Calculated properties

Crystal  Case  Method  Remark  Result
SiMe3(NHSiMe3) adsorbed on amorphous HfO2 with 6.7 OH per nm²  0.84 intact molecules per nm²  r2SCAN+rVV10  one small patch, and a learned potential made the glass  shortest hydrogen bond (O-H···N, from the surface's H to the acceptor) 1.88 Å; largest change in Si-N bond length on adsorption 0.022 Å; largest change in N-H bond length on adsorption 0.010 Å
acetic acid adsorbed on amorphous SiO2 with 4.1 Si-CH3 per nm²  0.69 intact molecules per nm²  r2SCAN+rVV10  one small patch, and a learned potential made the glass; at best metastable, as a reacted form is lower in r2SCAN+rVV10  shortest hydrogen bond (O-H···O, from the adsorbate's H to the acceptor) 2.01 Å; largest change in C-O bond length on adsorption -0.010 Å; largest change in O-H bond length on adsorption 0.008 Å; largest change in C-C bond length on adsorption -0.002 Å
Ta(NtBu)(NEt2)3 adsorbed on TiN(111), with a full layer of O in the places of the next N, and H on one O in three  coverage 0.62 per nm², intact  r2SCAN+rVV10  an idealized termination; at best metastable, as a reacted form is lower in r2SCAN+rVV10  shortest hydrogen bond (O-H···N, from the surface's H to the acceptor) 1.65 Å; largest change in Ta-N bond length on adsorption 0.082 Å; largest change in C-N bond length on adsorption 0.027 Å
benzaldehyde adsorbed on 4H-SiC(0001), with one OH on each top Si atom  coverage 1.02 per nm², intact  r2SCAN+rVV10  an idealized termination  shortest hydrogen bond (O-H···O, from the surface's H to the acceptor) 2.28 Å
1-dimethylamino-2-propanol adsorbed on hydroxylated α-Al2O3(0001), with 15.3 bridging OH per nm²  0.73 intact molecules per nm²  r2SCAN+rVV10  -  shortest hydrogen bond (O-H···O, from the adsorbate's H to the acceptor) 1.63 Å; largest change in O-H bond length on adsorption 0.028 Å
Ge(100)-(2×1) with one SH and one H on each dimer (SH all on the same side of the row) and adsorbed H<sub>2</sub>O  0.78 intact molecules per nm²  r2SCAN+rVV10  -  shortest hydrogen bond (S-H···O, from the surface's H to the acceptor) 2.01 Å; largest change in O-H bond length on adsorption 0.017 Å
H<sub>2</sub>O adsorbed on NH<sub>2</sub>/NH<sub>3</sub>-terminated GaN(0001), 3 NH<sub>2</sub> and 1 NH<sub>3</sub> per 4 top Ga atoms  0.95 intact molecules per nm²  r2SCAN+rVV10  the slab has an unscreened polarization field  shortest hydrogen bond (O-H···N, from the adsorbate's H to the acceptor) 1.88 Å; largest change in O-H bond length on adsorption 0.024 Å
NMe3 adsorbed on amorphous Si3N4 with 4.3 NH2 and 4.3 NH per nm²  0.86 intact molecules per nm²  r2SCAN+rVV10  one small patch, and a learned potential made the glass; the surface is metastable, as it has a lower form  shortest hydrogen bond (N-H···N, from the surface's H to the acceptor) 2.19 Å
1,2,4-triazole adsorbed on Si(100)-(2×1), with one OH and one H on each dimer, and every OH on the same side of the row  0.85 intact molecules per nm²  r2SCAN+rVV10  -  shortest hydrogen bond (O-H···N, from the surface's H to the acceptor) 1.69 Å; largest change in N-H bond length on adsorption 0.021 Å; largest change in C-N bond length on adsorption -0.009 Å; largest change in N-N bond length on adsorption -0.002 Å
phenol adsorbed on hydroxylated anatase TiO2(001), with 4.7 terminal OH per nm²  coverage 0.78 per nm², intact  r2SCAN+rVV10  the real surface's reconstruction is left out  shortest hydrogen bond (O-H···O, from the surface's H to the acceptor) 1.69 Å; largest change in O-H bond length on adsorption 0.021 Å; largest change in C-O bond length on adsorption 0.012 Å
SiH(NMe2)3 adsorbed on hydroxylated wurtzite ZnO(10-10), with 3.0 terminal OH, 3.0 bridging OH and 3.0 H2O per nm²  0.75 intact molecules per nm²  r2SCAN+rVV10  -  shortest hydrogen bond (O-H···N, from the surface's H to the acceptor) 1.87 Å; largest change in Si-N bond length on adsorption 0.028 Å; largest change in C-N bond length on adsorption 0.016 Å
H2S adsorbed on zinc-blende ZnS(110), with one H2S for each top Zn, a third of them split into SH and H  0.82 intact molecules per nm²  r2SCAN+rVV10  -  shortest hydrogen bond (S-H···S, from the adsorbate's H to the acceptor) 2.63 Å; largest change in S-H bond length on adsorption 0.009 Å